Computed values

Formula, Symmetry, System, Functional, Volume [Å³/atom]
LaScPtNiZn4, Amm2, -, PBEsol, 17.4
Lu4CuIn3, "P4/mmm, tetragonal", "biaxial ε∥ = +1.6%, (001) plane", PBEsol, 22.9
CaCu, "Pm-3m, cubic", -, LAK, 23.2
rhodium aluminide, "P213, cubic", -, PET-OMAD-S (machine-learned potential), 13.6
BaSrMnZn2As2O2, "I4mm, tetragonal", "biaxial ε∥ = +1%, (001) plane", PBEsol, 17.9
Mn4FeNi3, "Pmmm, orthorhombic", -, PBEsol, 11.5
ZrNiGe4, "P4/mmm, tetragonal", "biaxial ε∥ = +2%, (001) plane", r²SCAN, 18.1
cubic perovskite CaNbO3, -, -, HSE06, 12.6